At the PBE level, strontium magnesium germanide (SrMgGe) (No. 62) shows a calculated density of 3.90 g/cm^3, an energy above the lowest-energy combination of other phases of 7 meV/atom, a cohesive energy per atom of 2.82 eV/atom and a N(E_F) of 0.02 per eV per atom. At the HSE06 level, dysprosium orthotantalate (DyTaO4) (No. 15) shows a calculated density of 9.24 g/cm^3 and an energy above the lowest-energy combination of other phases of 6 meV/atom. At the r2SCAN+rVV10 level, cobalt gallium sulfide (CoGaS3) (No. 36) shows a calculated density of 4.29 g/cm^3, an energy above the lowest-energy combination of other phases of 84 meV/atom and a cohesive energy per atom of 4.05 eV/atom. At the r²SCAN level, ullmannite-type IrBiSe shows a calculated density of 12.49 g/cm^3, an energy above the lowest-energy combination of other phases of -73 meV/atom and a cohesive energy per atom of 4.30 eV/atom. In the lab, it shows a density of 12.82 g/cm³ (pyrite type, 298 K, ordered, X-ray density). According to r²SCAN, LiScS2O8 (No. 84) has a calculated density of 2.39 g/cm^3 and a cohesive energy per atom of 5.01 eV/atom. At the r²SCAN level, lithium iridium thallium hydride (LiIrTl2H6) (No. 164) shows a calculated density of 7.61 g/cm^3, an energy above the lowest-energy combination of other phases of 8 meV/atom and a cohesive energy per atom of 2.86 eV/atom. At the r2SCAN+rVV10 level, caesium hydroxide (CsOH) (No. 36) shows a calculated density of 4.66 g/cm^3, an energy above the lowest-energy combination of other phases of -172 meV/atom and a cohesive energy per atom of 3.45 eV/atom. According to r²SCAN, LiBe3O3F (R-3m) has a calculated density of 2.95 g/cm^3, an energy above the lowest-energy combination of other phases of 48 meV/atom and a cohesive energy per atom of 5.78 eV/atom.